Calculated properties

A Zn atom (bonded to 5 O at 1.95 to 2.28 Å) in amorphous mixed oxide of indium, gallium and zinc in the atomic proportions 2:3:1 (defect-free, quenched sample 1) was studied in r2SCAN with semicore states (remark: such values missed their lab check; a learned potential made the glass; the sign means little, as η is near 1), where its quadrupole coupling C_Q of ⁶⁷Zn equals 19.5 MHz.
A Zn atom (bonded to 3 O; to 4 O without the defect; 2.92 Å from the defect) at an O vacancy (charge 0; the missing O was bonded to 1 In and 2 Zn; nearest metals In at 1.7 Å, Zn at 1.7 Å, Zn at 2.9 Å, Ga at 3.1 Å and Ga at 3.3 Å) in low-density a-InGaZnO4 model with ρ = 5.24 g·cm⁻³ was studied in LAK on r2SCAN geometries (remark: such values missed their lab check; a learned potential made the glass), where its quadrupole coupling C_Q of ⁶⁷Zn equals 53.2 MHz.
Within r2SCAN, a Zn atom (bonded to 4 O; 2.59 Å from the defect) at interstitial H (charge +1; as a hydroxyl; nearest metals Ga at 2.5 Å, Zn at 2.6 Å, Zn at 2.6 Å, Ga at 2.7 Å and In at 2.7 Å) in amorphous In-Ga-Zn oxide (In:Ga:Zn = 1:1:2) (remark: such values missed their lab check; a learned potential made the glass; the sign means little, as η is near 1) is found to have a quadrupole coupling C_Q of ⁶⁷Zn of -15.0 MHz and a field-gradient asymmetry η of 0.92.
Within r2SCAN, a Zn atom (bonded to 4 O at 1.90 to 2.04 Å) in amorphous mixed oxide of indium, gallium and zinc in the atomic proportions 3:1:2 (defect-free, quenched sample 7) (remark: such values missed their lab check; a learned potential made the glass) is found to have a quadrupole coupling C_Q of ⁶⁷Zn of 14.9 MHz and a field-gradient asymmetry η of 0.78.